DFT results

Calculations on Hf4N5 (C2/m) with N12 yield a calculated E_gap of 0.00 eV.
Calculations on Ga8TeSe4S3 (P3m1) with r2SCAN+rVV10 yield a calculated E_gap of 0.65 eV.
Experimentally, YbFe2O4 (R-3m) has an optical gap of 0.1 eV (approximate, linear extrapolation of absorption edge, epitaxial film on YSZ, optical absorption). Calculations on YbFe2O4 (R-3m) with hybrid DFT (HSE06) (remark: doubtful; 4f levels left out) yield a calculated E_gap of 1.52 eV.
With DFT (r2SCAN), we obtain for Ba2SbVN4 (P4mm) a calculated E_gap of 0.00 eV.
With HSEsol, we obtain for LiSr2AuO4 (P4/mmm) ((001) in-plane biaxial strain of -1%) a calculated E_gap of 2.82 eV.
With MS1, we obtain for HgMn6Se7 (I-4m2) a calculated E_gap of 0.30 eV.
Calculations on C4H9PO4Se (Pc) (at p = 4 GPa) with GW (G₀W₀@HSE06) yield a calculated E_gap of 7.02 eV.
With SCAN0, we obtain for ZrSnS4 (P-4m2) (under uniaxial strain of -3% in the [001] direction) a calculated E_gap of 2.76 eV.
Calculations on HfZr2N (Immm) with DFT-PBEsol yield a calculated E_gap of 0.00 eV.
With DFT-PBEsol, we obtain for Ca6Zn2N (Fm-3m) (using the Ca6Mg2N cell parameters) a calculated E_gap of 0.00 eV.
Calculations on In4Sn3PbTe4 (Pm) (using the In4PbGe3Te4 cell parameters) with HISS yield a calculated E_gap of 0.33 eV.
With hybrid DFT (HSE06), we obtain for BaCF (C2/m) a calculated E_gap of 4.60 eV.
Calculations on Hg3Zn2S5 (I-4m2) with hybrid DFT (HSE06) yield a calculated E_gap of 1.28 eV.
Calculations on NbTa2Fe3 (P4/mmm) with mBEEF yield a calculated E_gap of 0.00 eV.
With DFT-PBEsol, we obtain for Mn2OsSi (F-43m) a calculated E_gap of 0.00 eV.
Calculations on HfW2VO8 (C222) with DFT-PBEsol yield a calculated E_gap of 0.00 eV.